Simulation summary

When CuAl3O6 (P-1) is calculated with r2SCAN, the volume is 8.8 Å³ per atom. We ran r²SCAN+rVV10 on BiLa₇O₁₂ (R3̄, #148) and found that its energy above competing phases is 51 meV/atom and its cohesive energy is 6.72 eV/atom.